crystal & system & method & remark & Em for migration 10 Å away from the lowest-energy site [eV] \\
\hline
Ti interstitial in a-SiO₂ & q = 0, mean over supercells & DFT (r2SCAN) & not checked against measurements; a learned potential made the glass; may be too low, as a lower state was found; a lower path may be missing; a saddle is unconfirmed & 2.97 \\
an extra Ru atom in amorphous Y2O3 & charge 0, mean over cells & r²SCAN+rVV10 on r²SCAN geometries & not checked against measurements; a learned potential made the glass; an electronic state is unsure; a lower path may be missing & 2.97 \\
Rh interstitial in a-MgAl₂O₄ & q = 0, mean over supercells & PBEsol on r²SCAN geometries & not checked against measurements; a learned potential made the glass; a lower path may be missing & 2.14 \\
one extra Ag atom in organosilicate glass (SiCOH) with a 1:1 methyl:Si ratio & q = +1, mean over supercells & r²SCAN+rVV10 on r²SCAN geometries & not checked against measurements; the glass is a bond-switching model; a lower path may be missing & 0.73 \\
an extra Cr atom in hydrogenated amorphous silicon carbonitride (SiCN:H) with 39% H & charge 0, mean over cells & r²SCAN+rVV10 on r²SCAN geometries & not checked against measurements; the glass is a bond-switching model; a lower path may be missing; a saddle is unconfirmed & 2.56 \\
Ca interstitial in a-InGaZnO₄ & q = +2, mean over supercells & DFT (r2SCAN) & not checked against measurements; a learned potential made the glass; a lower path may be missing & 2.71 \\
extra Rh atom in low-density amorphous SiO₂ & q = 0, mean over supercells & PBEsol on r²SCAN geometries & not checked against measurements; the glass is a bond-switching model & 1.39 \\
Mo interstitial in a-Zr₂Al₂O₇ & q = +3, mean over supercells & DFT (r2SCAN) & not checked against measurements; a learned potential made the glass; a lower path may be missing & 4.90 \\
K interstitial in a-Sc₂O₃ & q = +1, mean over supercells & PBEsol on r²SCAN geometries & not checked against measurements; a learned potential made the glass; a lower path may be missing & 3.27 \\
extra Y atom in H-free amorphous silicon oxycarbide with 9% C & q = +1, mean over supercells & r²SCAN+rVV10 on r²SCAN geometries & not checked against measurements; the glass is a bond-switching model; charge or spin leaves the guest in some cells; an electronic state is unsure; a lower path may be missing & 3.45 \\
an extra Sn atom in amorphous SiOCN with 11% H & charge 0, mean over cells & HSE06 on r²SCAN geometries & not checked against measurements; the glass is a bond-switching model; a lower path may be missing & 2.99 \\
densified a-SiO₂ with one extra Co atom & q = +1, mean over supercells & PBEsol on r²SCAN geometries & not checked against measurements; the glass is a bond-switching model & 0.68 \\